Hf₃Ta₂Ge₃ (space group P6₃/mcm), As(Ge), 1 in 12 by GGA-PBEsol -> energy of substitution -0.06 eV
TaMo4 (space group I4/mmm), Nb substituting for Mo (8-fold site), 1 in 20 by PET-OMat-S (machine-learned potential) -> energy of substitution -0.22 eV
double perovskite strontium aluminum niobate, Re(Nb), 1 in 4 by MACE-MPA-0+D3(BJ) (machine-learned potential) -> energy of substitution 4.55 eV
KAuSe (space group Cmcm), Zn substituting for Au, 1 in 8 by r²SCAN (remark: doubtful: a missing or small moment may come from starting with too little spin, or none) -> energy of substitution 1.44 eV
RhSn2 (space group Fm-3m), Sb substituting for Sn, 1 in 16 by GGA-PBEsol -> energy of substitution 0.07 eV
In2GaAsSb2 (space group I-4m2), Pb substituting for In, 1 in 10 by GGA-PBEsol (remark: doubtful) -> energy of substitution 0.79 eV
infinite-layer SrCuO₂ (space group P4/mmm), Ir(Sr), 1 in 8 by HSE (remark: doubtful: it includes the strain energy of another functional's geometry) -> energy of substitution 7.17 eV
Hf₂PdNiSi₄ (space group Pm), Ge(Si) (site 4 of 4), 1 in 16 by r2SCAN+SOC (remark: doubtful: it includes the strain energy of another functional's geometry) -> energy of substitution 0.11 eV
MgCd3Te4 (space group Amm2), Bi substituting for Te (next to 2 Cd and 2 Mg), 1 in 16 by r2SCAN+SOC (remark: doubtful: it includes the strain energy of another functional's geometry) -> energy of substitution 2.34 eV
ordered Hg₀.₅Zn₀.₅Te (space group P1), Bi(Zn) (site 1 of 3), 1 in 6 by HSE (remark: doubtful: it includes the strain energy of another functional's geometry) -> energy of substitution 2.46 eV
TiAgZn6 (space group P4/mmm), Mg substituting for Ti, 1 in 4 by PET-MAD-S 1.6 (machine-learned potential) -> energy of substitution 0.98 eV
Ta₂PdS₆ (space group C2/m), C(S) (site 3 of 3), 1 in 18 by HSE06+D3(BJ) -> energy of substitution 4.56 eV
MgLa₂InN (space group P4/mmm), Cd(Mg), 1 in 6 by SevenNet-l3i5 (machine-learned potential) -> energy of substitution 0.38 eV
BaLaTi2O6 (space group P4/mmm), Sr substituting for Ba, 1 in 4 by MACE-MPA-0 (machine-learned potential) -> energy of substitution -0.16 eV
Nb₃Al₂C (space group P4₁32), Cr(Nb), 1 in 24 by MACE-MPA-0 (machine-learned potential) -> energy of substitution 1.10 eV
Y2Sc3In2N7 (space group R3m), As substituting for N (site 3 of 7), 1 in 21 by r²SCAN -> energy of substitution 3.55 eV